Computed values

Q: What does HSE06 give for BaPaO3 (space group Pm-3m)?
A: The maximum local spin moment is 0.952 Bohr magnetons.

Task: estimate the r²SCAN result for an ultrathin sheet of VSSe (on the lattice of MoSSe).
Answer: maximum local spin moment 1.079 Bohr magnetons

Q: What does WC give for Li₃Co₂CuO₆ (space group C2/m, no. 12)?
A: The maximum local spin moment is 0.757 Bohr magnetons.

Q: What does r²SCAN give for Hg₂Cr₃O₈ (space group P4bm, no. 100)?
A: The maximum local spin moment is 1.240 Bohr magnetons.

Task: estimate the PBE result for K₂ReCl₃Br₃ (space group R3m, no. 160) (+4.5% shear strain between [0001] and [1-100]).
Answer: maximum local spin moment 2.203 Bohr magnetons, E(ε) − E(0) 1.131 meV atom⁻¹ and shearing stress (τ) 0.274 GPa

Task: estimate the PBE+U result for Sr4Fe6SeO16 (space group Fmm2).
Answer: maximum local spin moment 4.210 Bohr magnetons

Task: estimate the PBE+U result for CsCoHfO4 (space group Imm2).
Answer: maximum local spin moment 2.980 Bohr magnetons

Q: What does HSE06 give for CrNiSe2 (space group P-3m1) (at 7.5 GPa)?
A: The maximum local spin moment is 3.124 Bohr magnetons.